Calculated properties

[GGA-PBEsol] Co2RhSc3 (110) surface in P4/mmm, film thickness 8.8 Å: WF = 4.05 eV
[HSE] ordered W0.5Mo0.5Se1.5Te0.5 in P-6m2, Se_W^0 defect, 48-atom host supercell, chemical potentials taken from the elemental phases (remark: doubtful: it includes the strain energy of another functional's geometry): formation enthalpy = 5.10 eV
[MACE-MPA-0 (machine-learned potential)] Ni2CoRu in P-6m2: formation enthalpy = 0.13 eV per atom
[OFR2] ordered Y4Ge2.5Sn0.5 in I-4: DOS within ~0.4 eV of EF = 0.415 states/eV per atom
[GGA-PBEsol] Mn2CuGe2 in P2/c, Ga_Ge defect (6-fold site), 1 of 12 replaced: cell length a = 3.993 Å, lattice constant b = 6.682 Å, unit cell dimension c = 4.955 Å, mean distance between the dopant and its 6 nearest neighbours = 2.511 Å, atomic volume change ΔΩ/Ω0 = 0.276 %
[N12] SnCaP2O8 in C2/m, Sb_Sn defect, 1 of 4 replaced: net magnetic moment of the simulation cell (spin only) = 1.002 μ_B, maximum site-projected spin moment = 0.254 μ_B
[GGA-PBEsol] La2Rh4NiAs3 in C222, Pb substituting for As (4-fold site), 1 in 9 (remark: doubtful: it relaxed to a cell whose proportions differ from the given one's by over 8%): DOS within ~0.4 eV of EF = 0.807 states/eV per atom, net magnetic moment of the simulation cell (spin only) = 0.000 μ_B, maximum site-projected spin moment = 0.000 μ_B
[HSE12s] MnCa5P4 (010) surface in Cm, film thickness 4.0 Å (remark: not the ground state): E_vac − E_CBM = 2.21 eV
[LDA] Rb2ZrCl4Br2 in C2/m, (010) surface, 7.2 Å film: ionization potential = 7.19 eV
[r²SCAN] K2LiSb in Cmcm: cell length a = 10.54 Å, lattice constant b = 8.635 Å, unit cell dimension c = 6.267 Å
[HSE] TaTi3C2N2 (11-20) surface in R-3m, film thickness 6.1 Å: calculated band gap Eg = 0.00 eV
[r²SCAN] LuCuAl in P-62m, (10-10) surface, 12.1 Å film (remark: doubtful): DOS within ~0.2 eV of EF = 0.543 states/eV per atom